First-principles data

crystal	case	theory	remark	result
a free-standing (111) film of 6 cation layers cut from polar orthorhombic (Pca21) ZrO2	polar axis c, 1×2 cell, with 2 × (OH⁻ added on the positive face and H⁺ added on the negative face), doped with 2 Y for Zr and 1 O vacancy per 92 Å² cell, dopants in the outermost cation layer at the polarization's negative face	one-shot HSE06 on r2SCAN+rVV10 orbitals and geometries	not checked against measurements; includes a lasting rearrangement of the host; sensitive to the arrangement of H; the k-mesh can miss a band edge	ionisation energy E_I on the P+ side 7.25 eV; ionisation potential at the negatively polarised face 6.58 eV; P+ surface electron affinity 1.85 eV; electron affinity of the negative polar surface 1.18 eV; computed electronic band gap (counting any surface states) 5.4 eV
free-standing rutile (P42/mnm) TiO₂(110) slab with 6 cation layers	2×1, bare, 1 Sr for Ti and 1 O vacancy per cell (38 Å²), dopants in the cation layer just beneath the outermost one	one-shot HSE06 on r2SCAN+rVV10 orbitals and geometries	not checked against measurements; the k-mesh can miss a band edge	ionization energy of the surface near the dopants 8.70 eV; ionization energy at the surface far from the dopants 8.36 eV
substrate-free Hf₀.₅Zr₀.₅O₂ film 6 cation layers thick, cut parallel to the (001) plane of the antipolar Pbca crystal	indexed to a 10.0 × 5.2 × 5.1 Å unit cell, Hf and Zr on alternate planes, unpassivated slab, 2 La in place of Hf and 1 missing O per 53 Å² in-plane cell, dopants in the innermost layers	r2SCAN+rVV10	not checked against measurements; the doped film is only metastable; the k-mesh can miss a band edge	IE (higher-E_vac face) 7.12 eV; ionization energy of the surface with the lower vacuum level 6.56 eV; EA (higher-vacuum-level surface) 3.52 eV; electron affinity (EA) on the lower-vacuum-level side 2.96 eV; computed electronic band gap (counting any surface states) 3.6 eV
a free-standing (001) film of 6 cation layers cut from monoclinic (P21/c) ZrO2	2×1 cell, bare, doped with 1 Ge for Zr per 54 Å² cell, dopants in the middle layers	one-shot HSE06 on r2SCAN+rVV10 orbitals and geometries	not checked against measurements; the doped film is only metastable; the k-mesh can miss a band edge	IE (higher-E_vac face) 8.94 eV; ionization energy of the surface with the lower vacuum level 8.78 eV; EA (higher-vacuum-level surface) 3.52 eV; electron affinity (EA) on the lower-vacuum-level side 3.36 eV; computed electronic band gap (counting any surface states) 5.4 eV
a free-standing (100) film of 6 cation layers cut from polar orthorhombic (Pca21) ZrO2	polar axis c, 1×2 cell, bare, doped with 1 Ce for Zr per 51 Å² cell, dopants in the middle layers	one-shot HSE06 on r2SCAN+rVV10 orbitals and geometries	not checked against measurements; the doped film is only metastable; the k-mesh can miss a band edge	IE (higher-E_vac face) 8.34 eV; ionization energy of the surface with the lower vacuum level 8.28 eV; EA (higher-vacuum-level surface) 3.63 eV; electron affinity (EA) on the lower-vacuum-level side 3.57 eV; computed electronic band gap (counting any surface states) 4.7 eV
a free-standing (101) film of 8 cation layers cut from monoclinic (P21/c) ZrO2	with 2 H2O taken up on each face per 42 Å² cell	r2SCAN+rVV10	not checked against measurements; sensitive to the arrangement of H; the k-mesh can miss a band edge	VBM depth below the mean vacuum level of the two faces 7.16 eV; electron affinity averaged over both surfaces 2.64 eV; computed electronic band gap (counting any surface states) 4.5 eV
free-standing (001) slab of monoclinic (P21/c) ZrO₂ with 6 cation layers	Zn-doped on Zr sites in a 2×1 cell, 1 Zn and 1 O vacancy per 54 Å² cell, bare, dopants in the middle layers	one-shot HSE06 on r2SCAN+rVV10 orbitals and geometries	not checked against measurements; the doped film is only metastable; the k-mesh can miss a band edge	IE (higher-E_vac face) 8.87 eV; ionization energy of the surface with the lower vacuum level 8.64 eV; EA (higher-vacuum-level surface) 3.69 eV; electron affinity (EA) on the lower-vacuum-level side 3.47 eV; computed electronic band gap (counting any surface states) 5.2 eV
Pbcn HfO₂ (010) slab in vacuum (6 cation layers)	H₂O adsorbed on both surfaces at 1 per 25 Å² each, indexed to lattice parameters 4.9, 5.7 and 5.2 Å	HSE06 on r2SCAN+rVV10 geometries	not checked against measurements; it may have no barrier to the lower form; sensitive to the arrangement of H; only metastable; the k-mesh can miss a band edge	VBM depth below the mean vacuum level of the two faces 7.83 eV; electron affinity averaged over both surfaces 1.58 eV; computed electronic band gap (counting any surface states) 6.2 eV
free-standing rutile (P42/mnm) TiO₂(100) slab with 6 cation layers	1 × (one O → 2 Cl) per face, 2×2 cell, 54 Å²	one-shot HSE06 on r2SCAN+rVV10 orbitals and geometries	this method missed its lab check; the k-mesh can miss a band edge	mean bulk-based ionization potential (IP) of the top and bottom surfaces 8.73 eV
Pbcn Hf₀.₅Zr₀.₅O₂ (101) slab in vacuum (8 cation layers)	indices based on a 4.9 × 5.7 × 5.2 Å unit cell, layered Hf/Zr ordering, bare surfaces	HSE06 on r2SCAN+rVV10 geometries	not checked against measurements; it may have no barrier to the lower form; only metastable; the k-mesh can miss a band edge	ionization energy of the surface with the lower vacuum level 7.53 eV; EA (higher-vacuum-level surface) 2.15 eV; computed electronic band gap (counting any surface states) 5.4 eV
substrate-free HfO₂ film with a thickness of 6 cation layers, cut parallel to the (111) plane of the polar Pca21 crystal	polar axis c, with 1 × (OH⁻ added on the positive face and H⁺ added on the negative face), doped with 1 La for Hf and 1 interstitial H per 45 Å² cell, dopants in the outermost cation layer at the polarization's negative face	r2SCAN+rVV10	not checked against measurements; sensitive to the arrangement of H; the k-mesh can miss a band edge	ionisation energy E_I on the P+ side 6.52 eV; ionisation potential at the negatively polarised face 5.04 eV; P+ surface electron affinity 2.35 eV; electron affinity of the negative polar surface 0.87 eV; computed electronic band gap (counting any surface states) 4.2 eV
substrate-free Hf₀.₅Zr₀.₅O₂ film with a thickness of 6 cation layers, cut parallel to the (001) plane of the polar Pca21 crystal	polar axis c, Hf and Zr in alternate planes, 1×2 cell, with 2 × (OH⁻ added on the positive face and H⁺ added on the negative face), doped with 1 Ce for Hf per 53 Å² cell, dopants in the middle layers	one-shot HSE06 on r2SCAN+rVV10 orbitals and geometries	not checked against measurements; sensitive to the arrangement of H; the k-mesh can miss a band edge	ionisation energy E_I on the P+ side 7.59 eV; ionisation potential at the negatively polarised face 6.49 eV; P+ surface electron affinity 2.64 eV; electron affinity of the negative polar surface 1.54 eV; computed electronic band gap (counting any surface states) 5.0 eV
6-cation-layer CeO₂(100) slab (fluorite, Fm-3m) in vacuum	equilibrium in-plane lattice, per-area values based on the as-cut area, adsorbate-free	one-shot HSE06 on r2SCAN+rVV10 orbitals and geometries	not checked against measurements; the k-mesh can miss a band edge	VBM depth below the mean vacuum level of the two faces 8.05 eV
free-standing (001) slab of monoclinic (P21/c) HfO₂ with 6 cation layers	2×1, bare, 1 Be for Hf and 1 O vacancy per cell (53 Å²), dopants in the cation layer just beneath the outermost one	one-shot HSE06 on r2SCAN+rVV10 orbitals and geometries	not checked against measurements; the k-mesh can miss a band edge	ionization energy of the surface near the dopants 8.68 eV; ionization energy at the surface far from the dopants 8.19 eV; electron affinity χ on the dopant side 3.28 eV; far-side electron affinity 2.79 eV; computed electronic band gap (counting any surface states) 5.4 eV
a free-standing (110) film of 6 cation layers cut from rutile (P42/mnm) TiO2	2×1 cell, bare, doped with 1 Ta for Ti and 1 N for O per 38 Å² cell, dopants in the second cation layer	r2SCAN+rVV10	not checked against measurements; the k-mesh can miss a band edge	ionization energy of the surface near the dopants 7.55 eV; ionization energy at the surface far from the dopants 7.44 eV; electron affinity χ on the dopant side 5.39 eV; far-side electron affinity 5.28 eV; computed electronic band gap (counting any surface states) 2.2 eV